Calculated properties

formula  symmetry  system  theory  remark  total magnetization of the cell [μB]  largest on-site spin moment [μB]
AgSeF5  Cc  neutral Se on the Ag site (Se_Ag), 28-atom supercell  TASK  -  3  1.855
MgZn5SeTe5  P3m1  Sb-on-Mg substitution (Sb_Mg), 1/4 substitution  DFT-r2SCAN  -  1  0.391
stannite Cu2ZnGeTe4  -  Co-on-Ge substitution (Co_Ge), 1/4 substitution  SOGGA  doubtful: the moment doesn't fit the electron count, so bands are partly filled on this k-mesh  2.11  1.443
ordered ZnSe0.75Te0.25  Pmm2  Sb-on-Te substitution (Sb_Te), 1/4 substitution  PBE0  doubtful  0.500  0.178
zircon-type ScVO4  I41/amd  W-on-Sc substitution (W_Sc), 1/6 substitution  DFT-r2SCAN  -  3  0.778
ZrS2  -  vanadium-on-Zr substitution in a sheet, doped with 11.1% vanadium  DFT-PBEsol  -  1  0.850
GeS2  Fdd2  Ir-on-Ge substitution (Ir_Ge) (site 1 of 2), doped with 8.33% iridium  r2SCAN+D3(BJ)  -  1  0.386
kagome-staircase Ni3V2O8  -  Cu-on-Ni substitution (Cu_Ni) (site 2 of 2), 1/6 substitution  SOGGA11  doubtful: the moment doesn't fit the electron count, so bands are partly filled on this k-mesh  9.755  1.511